1. RuRhAu2 [F222]: PBEsol average DOS within approximately ±0.4 eV of the Fermi level 1.341 states/eV per atom, max. Γ phonon freq. (computed cell) 208.1 cm⁻¹, ΔH$_{mix}$ relative to RhAu (I41/amd) and RuAu (I41/amd) 24.25 meV per atom
2. Sc2Mn2RuSn [C2/m]: r2SCAN+rVV10 average DOS within approximately ±0.4 eV of the Fermi level 0.635 states/eV per atom, spin polarization ratio near the Fermi energy -27.06 %, maximum local spin moment 3.838 μB
3. tetragonal W$_6$Nb$_4$MoTa [I4/mmm]: optB88-vdW average DOS within approximately ±0.4 eV of the Fermi level 0.595 states/eV per atom, ΔH$_{mix}$ relative to TaNb$_2$W$_3$ (P4/mmm) and MoNb$_2$W$_3$ (P4/mmm) -0.758 meV per atom
4. orthorhombic Co$_3$MnBa$_2$Sb$_4$ [C222]: r2SCAN (remark: doubtful: it relaxed to a cell whose proportions differ from the given one's by over 8%) average DOS within approximately ±0.4 eV of the Fermi level 0.607 states/eV per atom, spin polarization ratio near the Fermi energy -19.12 %, maximum local spin moment 3.974 μB, ΔH$_{mix}$ relative to BaCo$_2$Sb$_2$ (I4/mmm) and BaMn$_2$Sb$_2$ (I4/mmm) 28.29 meV per atom
5. monoclinic Sc$_6$Si$_2$Te$_3$Se [C2]: r2SCAN average DOS within approximately ±0.4 eV of the Fermi level 0.393 states/eV per atom, max. Γ phonon freq. (computed cell) 351.0 cm⁻¹, ΔH$_{mix}$ relative to Sc$_3$SiSe$_2$ (Immm) and Sc$_3$SiTe$_2$ (Immm) 12.45 meV per atom
6. orthorhombic Cu$_3$CrTe$_2$Se$_2$ [Cmm2]: MS-B86bl average DOS within approximately ±0.4 eV of the Fermi level 0.429 states/eV per atom, spin polarization ratio near the Fermi energy 39.06 %, maximum local spin moment 1.926 μB, ΔH$_{mix}$ relative to CrCu$_3$Se$_4$ (P-43m) and CrCu$_3$Te$_4$ (P-43m) 2.96 meV per atom
7. monoclinic NbTaCa$_4$P$_6$ [C2]: HSE06 average DOS within approximately ±0.4 eV of the Fermi level 0.086 states/eV per atom
8. tetragonal ZnCa [P4/mmm], on the lattice of EuZn: r2SCAN average DOS within approximately ±0.4 eV of the Fermi level 0.654 states/eV per atom, max. Γ phonon freq. (computed cell) 166.8 cm⁻¹